Simulation summary

formula & system & functional & remark & result \\
\hline
gaseous FeF2(CO)4⁻ & doublet, rearranged, anion of: tetracarbonyldifluoroiron & ωB97X-D3(BJ) & - & Hirshfeld charge on the Fe atom -0.01 e; least positive Hirshfeld charge on one F atom -0.38 e; most positive Hirshfeld charge on one F atom -0.17 e; Hirshfeld spin population on the Fe atom 0.96; lowest Hirshfeld spin population on one F atom 0.01; highest Hirshfeld spin population on one F atom 0.04 \\
gaseous Fe(C2Me2)(CO)3⁻ & doublet, anion of: (2-butyne)tricarbonyliron & ωB97X-D3(BJ) & - & Hirshfeld charge on the Fe atom -0.09 e; Hirshfeld charge on the 2-butyne ligand -0.32 e; least positive Hirshfeld charge on one carbonyl ligand -0.21 e; most positive Hirshfeld charge on one carbonyl ligand -0.17 e; Hirshfeld spin population on the Fe atom 0.99; Hirshfeld spin population on the 2-butyne ligand 0.06 \\
gaseous FeCl2(CO)3 & name: tricarbonyldichloroiron & ωB97X-D3(BJ) & a ground state's spin is unsure & Hirshfeld charge on the Fe atom 0.24 e; Hirshfeld charge on each Cl atom -0.31 e; least positive Hirshfeld charge on one carbonyl ligand 0.12 e; most positive Hirshfeld charge on one carbonyl ligand 0.16 e; Hirshfeld spin population on the Fe atom 3.56; Hirshfeld spin population on each Cl atom 0.16 \\
gaseous FeF2⁻ & quartet, anion of: iron difluoride & ωB97X-D3(BJ) & - & Hirshfeld charge on the Fe atom -0.15 e; Hirshfeld charge on each F atom -0.42 e; Hirshfeld spin population on the Fe atom 2.88; Hirshfeld spin population on each F atom 0.06 \\
gaseous FeI(CO)4⁻ & singlet, anion of: tetracarbonyliodoiron & ωB97X-D3(BJ) & - & Hirshfeld charge on the Fe atom -0.15 e; Hirshfeld charge on the I atom -0.33 e; least positive Hirshfeld charge on one carbonyl ligand -0.14 e; most positive Hirshfeld charge on one carbonyl ligand -0.10 e \\
gaseous Fe(CO)3(NH3) & name: amminetricarbonyliron & ωB97X-D3(BJ) & - & Hirshfeld charge on the Fe atom 0.00 e; Hirshfeld charge on each carbonyl ligand -0.10 e; Hirshfeld charge on the ammine ligand 0.29 e; Hirshfeld spin population on the Fe atom 1.96; Hirshfeld spin population on each carbonyl ligand -0.01; Hirshfeld spin population on the ammine ligand 0.06 \\
gaseous Fe(CO)3(CNMe)⁺ & doublet, cation of: tricarbonyl(methyl isocyanide)iron & ωB97X-D3(BJ) & a ground state's spin is unsure & Hirshfeld charge on the Fe atom 0.16 e; least positive Hirshfeld charge on one carbonyl ligand 0.15 e; most positive Hirshfeld charge on one carbonyl ligand 0.17 e; Hirshfeld charge on the methyl isocyanide ligand 0.35 e; Hirshfeld spin population on the Fe atom 1.08; lowest Hirshfeld spin population on one carbonyl ligand -0.03 \\
gaseous FeCp & name: (cyclopentadienyl)iron & ωB97X-D3(BJ) & a ground state's spin is unsure & Hirshfeld charge on the Fe atom 0.16 e; Hirshfeld charge on the cyclopentadienyl ligand -0.16 e; Hirshfeld spin population on the Fe atom 4.64; Hirshfeld spin population on the cyclopentadienyl ligand 0.36 \\
gaseous FeCl2⁻ & quartet, anion of: iron dichloride & ωB97X-D3(BJ) & - & Hirshfeld charge on the Fe atom -0.12 e; Hirshfeld charge on each Cl atom -0.44 e; Hirshfeld spin population on the Fe atom 2.88; Hirshfeld spin population on each Cl atom 0.06 \\
gaseous Fe(OH) & name: hydroxoiron & ωB97X-D3(BJ) & a ground state's spin is unsure & Hirshfeld charge on the Fe atom 0.28 e; Hirshfeld charge on the hydroxo ligand -0.28 e; Hirshfeld spin population on the Fe atom 4.76; Hirshfeld spin population on the hydroxo ligand 0.24 \\
gaseous FeS2⁻ & sextet, anion of: iron disulfide & ωB97X-D3(BJ) & - & Hirshfeld charge on the Fe atom 0.24 e; Hirshfeld charge on each S atom -0.62 e; Hirshfeld spin population on the Fe atom 3.95; Hirshfeld spin population on each S atom 0.52 \\
gaseous FeF2(CO)4 & name: tetracarbonyldifluoroiron & ωB97X-D3(BJ) & a ground state's spin is unsure & Hirshfeld charge on the Fe atom 0.08 e; Hirshfeld charge on each F atom -0.32 e; least positive Hirshfeld charge on one carbonyl ligand 0.11 e; most positive Hirshfeld charge on one carbonyl ligand 0.16 e \\
gaseous FeCp(CO) & name: carbonyl(cyclopentadienyl)iron & ωB97X-D3(BJ) & - & Hirshfeld charge on the Fe atom 0.19 e; Hirshfeld charge on the cyclopentadienyl ligand -0.13 e; Hirshfeld charge on the carbonyl ligand -0.06 e; Hirshfeld spin population on the Fe atom 2.91; Hirshfeld spin population on the cyclopentadienyl ligand 0.14; Hirshfeld spin population on the carbonyl ligand -0.05 \\
gaseous FeCl(CO)3 & name: tricarbonylchloroiron & ωB97X-D3(BJ) & a ground state's spin is unsure & Hirshfeld charge on the Fe atom 0.10 e; Hirshfeld charge on the Cl atom -0.28 e; least positive Hirshfeld charge on one carbonyl ligand 0.00 e; most positive Hirshfeld charge on one carbonyl ligand 0.09 e; Hirshfeld spin population on the Fe atom 1.12; Hirshfeld spin population on the Cl atom -0.01 \\
gaseous Fe(dmbd) & name: (2,3-dimethylbutadiene)iron & ωB97X-D3(BJ) & - & Hirshfeld charge on the Fe atom 0.24 e; Hirshfeld charge on the 2,3-dimethylbutadiene ligand -0.24 e; Hirshfeld spin population on the Fe atom 3.75; Hirshfeld spin population on the 2,3-dimethylbutadiene ligand 0.25 \\
gaseous Fe(iPr-amd)⁻ & quintet, anion of: (N,N'-diisopropylacetamidinato)iron & ωB97X-D3(BJ) & - & Hirshfeld charge on the Fe atom -0.41 e; Hirshfeld charge on the N,N'-diisopropylacetamidinato ligand -0.59 e; Hirshfeld spin population on the Fe atom 3.87; Hirshfeld spin population on the N,N'-diisopropylacetamidinato ligand 0.13 \\